According to r2SCAN+rVV10, MoO2Cl2 adsorbed on a full inhibitor layer of butylsilane (bound by SiH3(nBu) → SiC4H11* + ½ H2; 5.6 per nm²) on clean TiN(100) surface (in-plane cell area 1.78 nm²) (remark: not checked against measurements; it binds more strongly between the inhibitors) has a molecular adsorption energy (negative if bound) of -0.30 eV.
According to optB88-vdW//r2SCAN+rVV10, bis(ethylcyclopentadienyl)ruthenium adsorbed on a full inhibitor layer of aniline (bound by aniline → C6H6N* + ½ H2; 3.9 per nm²), less one molecule per cell, on bare Cu(100) (1.01 nm² cell) (remark: not checked against measurements; crowded by its periodic images) has a molecular adsorption energy (negative if bound) of -1.16 eV.
According to optB88-vdW//r2SCAN+rVV10, tris(dimethylamino)silane adsorbed on a full inhibitor layer of aniline (bound by aniline → C6H6N* + ½ H2; 2.7 per nm²), less one molecule per cell, on bare tungsten(110) (in-plane cell area 1.48 nm²) (remark: not checked against measurements) has a molecular adsorption energy (negative if bound) of -1.18 eV.
At the HSE06-D3(BJ)//r2SCAN+rVV10 level, MoCl5 adsorbed on a full inhibitor layer of (dimethylamino)trimethylsilane (bound by SiMe3(NMe2) + H* → SiC3H9* + C2H7N; 2.5 per nm²) on OH-terminated α-cristobalite SiO₂(101) (single silanols, 4.9 OH/nm²) (in-plane cell area 1.63 nm²) (remark: not checked against measurements) shows a molecular adsorption energy (negative if bound) of -0.61 eV.
At the optB88-vdW//r2SCAN+rVV10 level, TaCl5 adsorbed on a full inhibitor layer of butanethiol (bound by BuSH → C4H9S* + ½ H2; 5.7 per nm²) on bare ruthenium(0001) (in-plane cell area 1.57 nm²) (remark: not checked against measurements) shows a molecular adsorption energy (negative if bound) of -0.80 eV.
According to r2SCAN+rVV10, H2 adsorbed on amorphous MoO3 with 4.1 OH per nm² (a model of molybdenum's native oxide), carrying the product of Ru(chd)(CO)3 → Ru(chd)(CO)2* + CO (in-plane cell area 1.46 nm²) (remark: not checked against measurements; one patch of a glass that a learned potential made; the precursor's own reaction is doubtful) has a molecular adsorption energy (negative if bound) of -0.07 eV.
At the rev-vdW-DF2//r2SCAN+rVV10 level, trimethylgallium adsorbed on a full inhibitor layer of (dimethylamino)trimethylsilane (bound by SiMe3(NMe2) + H* → SiC3H9* + C2H7N; 2.5 per nm²) on a-HfO₂ with an OH site density of 6.7 sites/nm² (in-plane cell area 1.19 nm²) (remark: not checked against measurements; one patch of a glass that a learned potential made) shows a molecular adsorption energy (negative if bound) of -0.41 eV.
At the ωB97M-V//r2SCAN+rVV10 level, tetrakis(ethylmethylamido)hafnium adsorbed on H-terminated 4H-SiC(0001) (one H per surface Si atom) (in-plane cell area 1.56 nm²) (remark: not checked against measurements; on the hexagonally stacked one of this polytype's two terraces) shows a molecular adsorption energy (negative if bound) of -0.81 eV.
According to ωB97M-V//r2SCAN+rVV10, HfCl4 adsorbed on a full inhibitor layer of phenol (bound by phenol → C6H5O* + H*; 1.7 per nm²) on a-Si₃N₄ with 4.3 NH₂/nm² and 4.3 NH/nm² (in-plane cell area 1.16 nm²) (remark: not checked against measurements; one patch of a glass that a learned potential made; the slab has a lower form) has a molecular adsorption energy (negative if bound) of -2.10 eV.
According to optB88-vdW//r2SCAN+rVV10, MoCl5 adsorbed on a full inhibitor layer of CF3C2H4SH (bound by CF3C2H4SH → C3H4SF3* + ½ H2; 5.9 per nm²) on bare molybdenum(110) (in-plane cell area 1.54 nm²) (remark: not checked against measurements) has a molecular adsorption energy (negative if bound) of -0.57 eV.